Simulation summary

amorphous HfO2 with 6.7 OH per nm², surface O atom (bonded to Hf, and to Hf of the adsorbate; 0.3 Å below the adsorbate-free surface's top heavy atom) beside the adsorbed product of the step O-H* + O-HfCl3* → (O)2HfCl2* + HCl (earlier: HfCl4 binds at O-H and loses Cl as HCl), coverage 0.84 per nm² | r²SCAN+rVV10 (remark: one small patch, and a learned potential made the glass; the product may have lower forms) | bond length O-Hf: 1.96 Å | bond length O-Hf (to the adsorbate): 1.94 Å